We ran HSE06 on a Si vacancy near the interface of HfO2/SiO2 on Si(001) (7.2 Å into the Si from interface 1, the upper (001) face of Si against SiO2, at a site bonded to 4 Si) (remark: one site in one model; a nearby site is lower; a lower state of another sort isn't counted; this method missed its lab check) and found that its trap energy E_T − E_V for the +1/0 transition, referenced to the Si valence band is 0.23 eV, its separation of the Si conduction-band bottom from the +1/0 charge-state transition level, E_CBM − ε is 0.90 eV, its trap energy E_T − E_V for the +1/0 transition, with respect to the a-SiO2 valence band is 4.20 eV, its (+1/0) charge transition level below the CBM of amorphous SiO2 is 3.27 eV, its trap energy E_T − E_V for the +1/0 transition, with respect to the a-HfO2 valence band is 3.44 eV and its (+1/0) charge transition level below the CBM of amorphous HfO2 is 2.11 eV. When interstitial hydrogen near the interface between Al2O3 and Si(001) (1.0 Å into the amorphous Al2O3 from interface 2, the lower (001) face of Si against Al2O3, bonded to 1 O at charge +1, bonded to 1 Si at charge -1) is calculated with HISS (remark: one site in one model; one charge is only metastable; the glass itself may hold the carrier; its rebonding leaves an atom further out short of a bond; the same calculation in HSE06 missed its lab check), the trap energy E_T − E_V for the +1/0 transition, referenced to the Si valence band is 2.39 eV. When a Si vacancy with 2 added H atoms near the Si3N4/Si(001) interface (1.2 Å into the Si from interface 1) is calculated with HSE06 (remark: one site in one model; one charge is only metastable; this method missed its lab check), the trap energy E_T − E_V for the -1/-2 transition, referenced to the Si valence band is 1.51 eV. We ran HISS on Ti on Si's site with added H near the interface of Si4O5N2 on Si(001) (3.1 Å into the Si from interface 1) (remark: one site in one model; one charge is only metastable; the passivant doesn't stay bonded at the defect; includes a wider rearrangement of the stack; not checked against measurements) and found that its trap energy E_T − E_V for the +1/0 transition, referenced to the Si valence band is -0.05 eV. When interstitial H near the interface of SiO2 on Si(001) (0.5 Å into the Si from interface 1, bonded to 1 O at charge +1, bonded to 1 Si at charge -1) is calculated with r2SCAN (remark: one site in one model; its depth differs with its charge; the same calculation in HSE06 missed its lab check), the trap energy E_T − E_V for the +1/0 transition, referenced to the Si valence band is 0.35 eV and the trap energy E_T − E_V for the 0/-1 transition, referenced to the Si valence band is 0.66 eV. When O interstitial near the interfaces of Hf0.5Zr0.5O2 on SiO2 on Si(001) (0.7 Å into the amorphous SiO2 from interface 2, the first interface of SiO2 with Hf0.5Zr0.5O2, bonded to 1 Hf + 2 Zr at charge 0, bonded to 1 Hf + 2 Si at charge -2) is calculated with HSE06 (remark: one site in one model; one charge is only metastable; its depth differs with its charge; this method missed its lab check), the trap energy E_T − E_V for the -1/-2 transition, referenced to the Si valence band is -2.81 eV, the separation of the Si conduction-band bottom from the -1/-2 charge-state transition level, E_CBM − ε is 3.94 eV, the trap energy E_T − E_V for the -1/-2 transition, with respect to the a-SiO2 valence band is 0.66 eV, the (-1/-2) charge transition level below the CBM of amorphous SiO2 is 6.81 eV, the trap energy E_T − E_V for the -1/-2 transition, with respect to the a-Hf0.5Zr0.5O2 valence band is 0.31 eV and the (-1/-2) charge transition level below the CBM of amorphous Hf0.5Zr0.5O2 is 5.00 eV. We ran HISS on a silicon vacancy close to the Si(001)/HfO2 interface (1.6 Å into the Si from interface 2, the lower (001) face of Si against HfO2, at a site bonded to 4 Si) (remark: one site in one model; the defect moves or rebonds away from this site; includes a wider rearrangement of the stack; not converged with the cell's size; the same calculation in HSE06 missed its lab check) and found that its trap energy E_T − E_V for the +2/+1 transition, referenced to the Si valence band is 0.42 eV. We ran r2SCAN on an N vacancy near the interface of Si2N2O on Si(001) (0.4 Å into the amorphous Si2N2O from interface 1, at a site bonded to 3 Si) (remark: one site in one model; one charge is only metastable; the same calculation in HSE06 missed its lab check) and found that its trap energy E_T − E_V for the +1/0 transition, referenced to the Si valence band is 1.24 eV and its trap energy E_T − E_V for the +1/-1 transition, referenced to the Si valence band is 0.99 eV. When H interstitial near the interfaces of ZrO2 on SiO2 on Si(001) (2.1 Å into the amorphous SiO2 from interface 2, the first interface of SiO2 with ZrO2, bonded to 1 O at charge +1, bonded to 1 Zr at charge -1) is calculated with HISS (remark: one site in one model; one charge is only metastable; the same calculation in HSE06 missed its lab check), the trap energy E_T − E_V for the +1/0 transition, referenced to the Si valence band is 2.81 eV and the trap energy E_T − E_V for the 0/-1 transition, referenced to the Si valence band is -1.46 eV.